First-principles data

Crystal  Symmetry  Functional  Bulk-to-shear modulus ratio  Longitudinal wave speed c_L [km/s]  Shear sound velocity [km/s]  Mean sound speed [km/s]  Characteristic Debye temperature Θ [K]  Lower limit of lattice thermal conductivity [W/m-K]
orthorhombic RbSrPO4  #62  r²SCAN  2.28  4.86  2.56  2.86  347  0.92